{"compound": "the reaction Mo(C6H6)(CO)3* → Mo(CO)3* + C6H6* on Mo(110) precovered with 9.1 NH per nm²", "system": "1.75 nm² cell", "method": "r2SCAN+rVV10//rev-vdW-DF2", "remark": "the same calculation in rev-vdW-DF2 missed its lab check on clean surfaces' barriers; counts from the reactant's rearranged layer; the top may be too high, as its layer is in a higher form than the reactant's; only an estimate, as no saddle converged", "apparent activation barrier, referenced to the gas-phase reactant [eV]": -2.00}
{"compound": "CH3CH(CH3)OH* → CH3CH(CH2)OH* + H* on Ir(111) at a MeCp precoverage of 1.9 nm⁻²", "system": "supercell area of 1.61 nm²", "method": "rev-vdW-DF2", "remark": "this method missed its lab check on clean surfaces' barriers; any barrier to entering the layer is left out", "apparent activation barrier, referenced to the gas-phase reactant [eV]": 0.14}
{"compound": "the reaction (CH3)2NNH2* → CH3N(CH2)NH2* + H* on Ru(0001) precovered with 1.9 (MeCp) per nm²", "system": "1.59 nm² cell", "method": "r2SCAN+rVV10//rev-vdW-DF2", "remark": "the same calculation in rev-vdW-DF2 missed its lab check on clean surfaces' barriers; any barrier to entering the layer is left out", "apparent activation barrier, referenced to the gas-phase reactant [eV]": -0.92}